DFT results

Task: estimate the r2SCAN ΔSCF on r2SCAN+rVV10 geometries result for a surface Zr atom (bonded to 6 O, and to S of the adsorbate; 1.1 Å below the adsorbate-free surface's top heavy atom) beside intact adsorbed MeSH on clean (-111) face of ZrO2 in the monoclinic phase (at a coverage of 0.75/nm²) (remark: its lab check passed, but had no case like this; its calibration, in a metal, may not carry over; at best metastable, as a reacted form is lower; less sure for a transition metal in a compound).
Answer: Zr 3d5/2 BE (vs. E_vac of the adsorbate-free surface, one-point calibration to experiment) 186.81 eV

Task: estimate the rev-vdW-DF2 result for Ru(acac)2 on the Al/Ru-terminated RuAl(110) surface (acac: acetylacetonate).
Answer: shortest Ru-Al distance (adsorbate Ru, surface Al) 2.51 Å, shortest bond from adsorbate Ru to surface Ru 2.81 Å, shortest C-Ru distance (adsorbate C, surface Ru) 2.21 Å, shortest O-Ru distance (adsorbate O, surface Ru) 2.12 Å, shortest O-Al distance (adsorbate O, surface Al) 1.92 Å and r_max(C–C), adsorbate-internal bonds 1.52 Å

Q: What does rev-vdW-DF2 give for the reaction Ni(iPr-dad)2* → Ni(iPr-dad)* + iPr-dad* on Ni/Si-terminated NiSi(111) precovered with 7.8 Ni per nm² (1.54 nm² cell, iPr-dad: 1,4-diisopropyl-1,4-diazabutadiene) (remark: this method missed its lab check on clean surfaces' barriers; the clean surface's value is doubtful; DFT didn't follow the whole path; it binds differently on the clean surface)?
A: The transition-state energy relative to that on the clean surface, both referenced to the gas phase is -0.26 eV.

Task: estimate the r2SCAN result for Al3Pd2 in P-3m1, no. 164 (D5₁₃, shear plane (10-11), shear direction [-12-10], other five stress components held at zero) (remark: the indices depend on the axes' setting, which may be turned 180° about c from the usual one).
Answer: lowest vibrational frequency of a small supercell strained 14% in shear (rigid translations removed, imaginary shown as negative) 2.52 THz and lowest vibrational frequency of a small supercell strained 21% in shear (rigid translations removed, imaginary shown as negative) 1.50 THz

Task: estimate the r2SCAN result for an Y dopant on a Si site in Ni3Si in Pm-3m, no. 221 (remark: not checked against measurements).
Answer: defect formation energy of dissolved Y, chemical potentials fixed by bulk Y and bulk Si 2.23 eV

Q: What does PBEsol (partly with r2SCAN force constants) + T-matrix and Boltzmann transport give for an As dopant on an O site in GaInO4Zn in R3m, no. 160 (ordered model, O site with 1 Ga and 3 Zn neighbors, q = -1, defect density 1e20 cm⁻³, without phonon-carrier scattering, isotropic average) (remark: the same calculation in r2SCAN missed its lab check on dopants that give free carriers; the defect's scattering is probably a little low; the change in the bonds probably reaches beyond the atoms calculated; the real, disordered material conducts heat much less well)?
A: The kL (T = 300 K, boundary scattering length 20 nm) is 4.36 W m⁻¹ K⁻¹, the kL (T = 300 K, boundary scattering length 100 nm) is 6.80 W m⁻¹ K⁻¹ and the kL (T = 300 K, boundary scattering length 1000 nm) is 10.8 W m⁻¹ K⁻¹.

Task: estimate the rev-vdW-DF2 result for an ordered monolayer of the sulfonic acid C18H38O3S (R-SO3H → RSO3* + H*, R = octadecyl, H* on a surface anion) on bare tetragonal SrTiO3(001), TiO2-ended (molecules packed at 4.95 per nm², 3 to a cell) (remark: this kind of calculation missed its lab check; such tilts were far too large).
Answer: average chain tilt angle with respect to the surface normal 31.7 degrees

Task: estimate the B3LYP-D4/C-PCM result for the transition state in the aqueous cleavage of the Ti-O bond of Ti(OH)3-OTi(OH)3 (a cluster model of TiO2) by acid hydrolysis with H3O⁺ (6 further explicit waters, etchant at 1 mol/L, hydrolysis; at this point: Ti-O breaks).
Answer: r(Ti–O_leaving) 2.967 Å and absolute value of the imaginary frequency 53 cm^-1

Task: estimate the r2SCAN ΔSCF on r2SCAN+rVV10 geometries result for a surface Ti atom (bonded to 5 O, and to N of the adsorbate; 0.7 Å below the adsorbate-free surface's top heavy atom) beside intact adsorbed benzotriazole on bare anatase TiO2(101) (coverage 0.86 per nm²) (remark: its lab check passed, but had no case like this; less sure for a transition metal in a compound).
Answer: Ti 2p3/2 CLS in the initial-state approximation, relative to the substrate peak -0.18 eV

Task: estimate the r2SCAN on HSE06 geometries result for the S-Be pair (S_C–Be_C) in cubic diamond (C) (q = -1, S = 1/2, approximate Cs symmetry).
Answer: sum of Be atomic spin populations 0.00 electrons, sum of C atomic spin populations 0.74 electrons and sum of S atomic spin populations 0.26 electrons

Q: What does PBEsol ΔSCF on HSE06 geometries give for an added N atom (bonded to 4 Al at 1.80 to 1.99 Å; 5.3 Å into the amorphous Al2O3 from the interface) at an O vacancy with added N (charge -1; 5.3 Å into the amorphous Al2O3 from the interface) in a stack of a-Al2O3 on a-In3GaZn2O8 (remark: atoms' shifts narrowly missed their lab check; one small model of the interface)?
A: The core-level N 1s binding energy (on a scale that puts the mean O 1s line of the amorphous Al2O3 at 531 eV, calibrated to one measured line of each element) is 395.20 eV.

Task: estimate the r2SCAN result for the vacancy-Cd pair (Vac_Ga–Cd_Ga) in zinc-blende GaP in F-43m, no. 216 (ground-state structure at each charge state q) (remark: the pair may not be bound; not checked against measurements).
Answer: (-3/-4) thermodynamic transition level above the valence band edge 1.47 eV, ∂(ε(-3/-4) − E_VBM)/∂P 15 meV/GPa and linear pressure coefficient of E_CBM − ε(-3/-4) -34 meV/GPa

Q: What does r2SCAN give for Rh diffusing interstitially in NTa in P-62m, no. 189 (remark: not checked against measurements)?
A: The energy barrier for migration parallel to [001] is 2.71 eV, the Em (3D), upper bound is 3.39 eV, the relative energy of the true interstitial configuration, referenced to the most stable configuration with the atom on a host site is 0.82 eV and the Em for the direct interstitial mechanism, solute never residing on a host site is 1.89 eV.

Task: estimate the r2SCAN on HSE06 geometries result for an O vacancy defect in hexagonal La2O3 (charge -2, spin 1, on the O site with 4 La at a mean 2.39 Å, about C3v symmetry, nucleus: O with 4 La at 2.35 to 2.48 Å, 8.49 Å from the atom with the most spin) (remark: in a test radical the isotropic part was over 25% off the all-electron value).
Answer: isotropic part of the ¹⁷O hyperfine tensor 2.42 MHz and ¹⁷O dipolar hyperfine coupling T (A∥ = a_iso + 2T) 0.17 MHz

Task: estimate the LAK on r2SCAN geometries result for an O atom (bonded to 2 Ga and 1 Zn; 3.97 Å from the defect) at interstitial H (charge -1; as a hydroxyl; nearest metals Zn at 2.7 Å, Ga at 2.7 Å, Ga at 2.9 Å, In at 2.9 Å and Ga at 3.2 Å) in amorphous In-Ga-Zn oxide (In:Ga:Zn = 1:3:2) (remark: such values missed their lab check; a learned potential made the glass; metals trap two of the electrons, and in HSE06 such forms are almost never as stable as charge +1).
Answer: ¹⁷O QCC (C_Q) 4.33 MHz

Task: estimate the r2SCAN+rVV10 result for a free-standing (111) film of 6 cation layers cut from monoclinic (P21/c) ZrO2 (bare, doped with 2 Al for Zr and 1 O vacancy per 49 Å² cell, dopants in the second cation layer) (remark: not checked against measurements; the k-mesh can miss a band edge).
Answer: ionization energy (IE) on the side nearer the dopant atoms 6.95 eV, ionization potential on the side away from the dopants 7.12 eV, EEA at the dopant-side face 2.79 eV, EA (far face) 2.96 eV and calculated energy gap (counting any surface states) 4.16 eV